Formula	Symmetry	System	Functional	Remark	Result
MgO	-	Fe on the Mg site, charge +1, 5 unpaired electrons, no free-carrier scattering, 1e20 defects/cm³	r2SCAN + T-matrix and Boltzmann transport	this method missed its lab check on dopants that give free carriers; the defect's scattering is probably a little low; leaves out scattering by the defect's spin or reorientation	lattice thermal conductivity at 200 K 69.2 W/(m K); lattice thermal conductivity at 400 K 34.0 W/(m K); lattice thermal conductivity at 600 K 22.0 W/(m K)
the aqueous cleavage of the Si-H bond of Si(OSiH3)3-H (a cluster model of silicon's native oxide) by HCl	-	3 further explicit waters, etchant at 1 mol/L, its parts already together, direct path with no adduct	ωB97M-V/SMD//B3LYP-D4	this method missed its lab check	Gibbs energy of the reactant complex relative to the separated reactants (25 °C) 28.1 kJ/mol; Gibbs energy of the transition state relative to the separated reactants (Si-Cl forms, Si-H breaks and 2 H transfers, 25 °C) 132.7 kJ/mol; Gibbs energy of the product complex relative to the separated reactants (25 °C) -19.9 kJ/mol
wurtzite AlN with 33.3% In on the cation sublattice	-	(0001) film at -2% biaxial strain, one quasi-random Al32In16N48 cell, uniform polarization reversal through the layered hexagonal structure	r2SCAN+rVV10	this method missed its lab check; real films switch at far lower fields	intrinsic coercive field from the path's steepest slope (forward) 54.4 MV/cm; intrinsic coercive field from the path's steepest slope (backward) 55.4 MV/cm
H-passivated Si(001)-2×1, except at the reaction site, with a single C atom in the closest non-bonded top-layer site of the same type	-	reaction Si2H6(g) → SiH3* + SiH3* (dissociative adsorption) at the two atoms of one dimer (bare Si and bare Si), 2.36 nm² cell	r2SCAN+rVV10	this method missed its lab check on barriers	activation barrier (from the adsorbed state) 0.43 eV; transition-state energy (relative to the separated reactants) 0.00 eV; reverse barrier 2.64 eV; overall barrier (largest rise from any state to a later one) 0.43 eV
decomposition of surface-bound COH to surface-bound CO and hydrogen adatom on Mo(321)	-	-	optB88-vdW//rev-vdW-DF2	not checked against measurements	reaction energy (each species adsorbed separately) -1.23 eV
Ti_4 supported on CH3-passivated Si(111), every top-layer Si atom capped by a single CH3	-	-	r2SCAN+rVV10	this method missed its lab check; reactions weren't searched for, so a lower one may exist	energy of a form that breaks surface bonds, relative to the lowest intact form -6.05 eV
amorphous mixed oxide of indium, gallium and zinc in the atomic proportions 2:1:2	-	O atom (bonded to 1 In, 1 Ga and 2 Zn; 2.96 Å from the defect) at an O vacancy holding one H (charge +1; as H on metal; the missing O was bonded to 2 In, 1 Ga and 1 Zn; nearest metals Zn at 1.9 Å, In at 2.2 Å, Ga at 2.4 Å, In at 2.6 Å and Zn at 3.1 Å)	LAK on r2SCAN geometries	such values missed their lab check; a learned potential made the glass	quadrupole coupling C_Q of ¹⁷O -1.27 MHz
Sn_Ga with added H near the a-HfO2/a-InGa3Zn2O8 interface	-	6.3 Å into the amorphous InGa3Zn2O8 from interface 1	HISS	one site in one model; shallow levels aren't counted	stable charge across the gap of amorphous InGa3Zn2O8 2 e
Al	Fm-3m	Ru on Al's site, 108-site supercell	r2SCAN	-	Bader charge of Ru -3.20 e; shortest Ru-Al distance 2.76 Å; displacement of Ru off the lattice site 0.00 Å; coordination number of Ru 12; relaxation volume -8.9 Å³; isotropic value of the elastic dipole tensor -5.2 eV
reaction Sn(OH)3-OSn(OH)3 + HO2⁻ (aq, Sn-O cleavage, anion O-O bond kept, SnO2 cluster model)	-	3 further explicit waters, etchant at 1 mol/L, a path on which the metal first binds the new group	ωB97M-V/SMD//B3LYP-D4	this method missed its lab check; the metal has fewer neighbors than in many solids, so may react far more easily than its film; the metal may hold too few waters; ωB97M-V's barriers on metals are below measured ones; forms with a further bridge, which can be much lower, were left out	gas-phase electronic part of the Gibbs energy barrier at 25 °C 82.1 kJ/mol; continuum solvation part of the Gibbs energy barrier at 25 °C -38.8 kJ/mol; zero-point part of the Gibbs energy barrier at 25 °C -3.8 kJ/mol; thermal enthalpy part of the Gibbs energy barrier at 25 °C 0.4 kJ/mol; entropic (-TΔS) part of the Gibbs energy barrier at 25 °C -1.8 kJ/mol
amorphous SiO2 with 4.1 OH per nm²	-	methoxo(methyl)bis(methylcyclopentadienyl)hafnium adsorbed on a full inhibitor layer of butylphosphonic acid (bound by BuPO3H2 + OH* → PC4H10O3* + H2O; 3.4 per nm²), 1.45 nm² cell	r2SCAN+rVV10	one patch of a glass that a learned potential made; the slab has a lower form	shortest distance from the molecule's H to an inhibitor's H 2.13 Å; height of the precursor's Hf above the undisturbed layer's top heavy atom 0.5 Å; net Bader charge of the adsorbed molecule 0.01 e
amorphous InGaZnO4 of low density (5.53 g/cm³)	-	Zn atom (bonded to 4 O at 1.89 to 2.07 Å), defect-free, quenched sample 5	LAK on r2SCAN geometries	such values missed their lab check; a learned potential made the glass	quadrupole coupling C_Q of ⁶⁷Zn -20.9 MHz
R3m-phase InGaZnO4 doped on the Ga site at Ta/(Ta + Ga) = 11.1 at.% (1.4×10²¹ Ta atoms/cm³)	-	crystal with Ga and Zn in separate layers, periodic array of neutral dopants, at the undoped r2SCAN lattice, no spin-orbit coupling	LAK on r2SCAN geometries	the same calculation in HSE06 missed its lab check	Fermi level above the valence band edge 3.849 eV; rise of the absorption edge 1.874 eV; optical effective mass of the electrons 0.642 m_e; unscreened plasma energy 2.42 eV
hydroxylated wurtzite ZnO(0001) with a bridging OH density of 5.6 × 10¹⁴ cm⁻²	-	C atom (in C2F3O2; bonded to 2 O and C) of the adsorbed product of the step OH* + CF3COOH → O2CCF3* + H2O, coverage 0.92 per nm²	r2SCAN on r2SCAN+rVV10 geometries	the slab has an unscreened polarization field; the product may have lower forms	Bader charge of C (ground state) 1.79 e
an O vacancy near the interface of amorphous Al2O3 on amorphous In3GaZn2O8	-	1.3 Å into the amorphous In3GaZn2O8 from interface 1	r2SCAN	one site in one model; one charge is only metastable; the glass itself may hold the carrier; a nearby site is lower; a lower state of another sort isn't counted; a lower structure may be missing; the same calculation in HSE06 missed its lab check	transition level above valence band of amorphous In3GaZn2O8 (+2/0) 1.81 eV
the gas-phase dissociation HI → I + H	-	-	r2SCAN-D4//ωB97X-D3(BJ)	not checked against measurements	bond dissociation energy at 0 K 2.98 eV
bare Ir(111)	-	ordered monolayer of the thiol C8H18S (R-SH → RS* + ½ H2, R = octyl), 3.93 molecules per nm², 1 per cell	r2SCAN+rVV10 on rev-vdW-DF2 geometries	this kind of calculation missed its lab check; such changes were mostly too negative	change in work function on coating -1.97 eV
tetragonal AlTiN2	I41/amd	silver diffusion via vacancies, ordered alloy, substitutional on the N site, paired with a N vacancy	r2SCAN	this method missed its lab check; diffusion in real samples may be far faster	activation energy of diffusion with equilibrium vacancies (against N2) 6.62 eV
decomposition of surface-bound CH3C to surface-bound CH2C and hydrogen adatom on Ru(10-15)	-	-	r2SCAN+rVV10//rev-vdW-DF2	the same calculation in rev-vdW-DF2 missed its lab check	activation barrier from the adsorbed reactant 0.45 eV
CTi	Fm-3m	randomly placed H atoms on C sites, 5.8 per 100 lattice sites, or 12% of the C sites	PBEsol	-	density of states at the Fermi level 0.25 states/(eV atom)
monoclinic As2Se3	P21/c	Ta interstitial defect, in the growth that favours it most, with chemical potentials relative to the elements of -2.36 eV for Ta	r2SCAN+rVV10 with HSE06 band edges	a lower state may be missing; not checked against measurements	formation energy with Fermi level at valence band top (charge +3) 1.19 eV; formation energy with Fermi level at valence band top (charge +2) 1.83 eV; formation energy with Fermi level at valence band top (charge +1) 1.68 eV; formation energy with Fermi level at valence band top (charge 0) 2.85 eV; formation energy with Fermi level at valence band top (charge -1) 3.93 eV; formation energy with Fermi level at valence band top (charge -2) 5.86 eV
the gas-phase reaction MoO2Br2 + HOSiH2OSiH2OH → MoO(OSiH2OSiH2OH)(OH)Br2	-	second reactant: a molecular model of a pair of neighbouring silanols; surface modeled: silica	r2SCAN-D4//ωB97X-D3(BJ)	not checked against measurements; a proton relay through the neighboring OH wasn't searched, and can be far lower; another of the model's groups binds in the highest saddle, which may lie too low	activation enthalpy at 298 K (from separated reactants, singlet path) 21.7 kJ/mol
β-N4Si3	P63/m	Mg interstitial defect, with the pure elements as reservoirs	HSE06	a lower state may be missing; not checked against measurements	formation energy with Fermi level in mid gap 2.33 eV; most stable charge with Fermi level in mid gap 2 e; formation energy with Fermi level at valence band top (charge +2) -3.44 eV; formation energy with Fermi level at valence band top (charge +1) 0.73 eV; formation energy with Fermi level at valence band top (charge 0) 5.32 eV
bare m-HfO2(-111) surface	-	ordered monolayer of the carboxylic acid C13H23F3O2 (R-COOH → RCOO* + H*, R = 12,12,12-trifluorododecyl, H* on a surface anion), 2.29 molecules per nm², 1 per cell	rev-vdW-DF2	this kind of calculation missed its lab check; such changes were mostly too negative	change in work function on coating (the step in the vacuum level, with no band bending) -1.16 eV